First-principles data

Formula; Space group; Case; Functional; Remark; Result
Ca2BiSb2; Immm; (100) plane strained biaxially by -2.4%; HSE06 hybrid DFT; -; computed VBM–CBM gap 0.00 eV
VNiPt2; P4/mmm; -; WC; -; "mean density of states in a window of roughly ±0.2 eV centred on E_F 1.036 states/eV per atom; Fermi velocity averaged over the Fermi surface 2.323 10⁵ m/s; spin polarisation in the vicinity of the Fermi level 82.16 %; highest spin magnetic moment among all atomic sites 1.165 Bohr magnetons"
BaAg2Se2; I4/mmm; -; GGA-PBEsol; -; cell volume per atom 23.8 A^3/atom
SnZn4Se5; Imm2; -0.5% biaxial strain in the (001) plane; r2SCAN meta-GGA; -; cell volume per atom 25.0 A^3/atom
ordered CdS0.2Se0.4Te0.4; R3m; -; r2SCAN meta-GGA; without LO-TO splitting; top zone-centre optical mode 213 1/cm
Ga2AlSb3; Pmm2; -; PBE0; -; computed E_g (direct) 1.623 eV
CdLaY; Cmcm; -; r2SCAN meta-GGA; -; computed VBM–CBM gap 0.00 eV
SrAuSb; P-6m2; -0.8% uniaxial strain along [11-20]; r2SCAN meta-GGA; -; frequency of the lowest Γ-point optical mode (negative values denote imaginary frequencies) 35.38 1/cm
Mg2ScZn; P4mm; -; GGA-PBEsol; -; "frequency of the lowest Γ-point optical mode (negative values denote imaginary frequencies) 137.1 1/cm; basal-plane ρ_e-ph at 300 K 17.83 μΩ-cm; phonon-limited resistivity along the c axis at 300 K 23.19 μΩ-cm; electron-phonon interaction constant lambda 0.319; mean free path l_e of conduction electrons at 300 K 6.470 nm"
Nb3Mo4; R3m; -; r2SCAN meta-GGA; -; computed VBM–CBM gap 0.00 eV
Pt3ZrS5Te3; P3m1; -; DFT-LDA; -; computed VBM–CBM gap 0.00 eV
ordered WTa0.5Nb0.5C2; Pmmm; -; PBEsol+DMFT; -; "highest long-lived on-site d-electron moment in the paramagnetic (PM) phase 0.051 Bohr magnetons; maximum equal-time d-shell moment 1.646 Bohr magnetons; mass enhancement factor 1.013"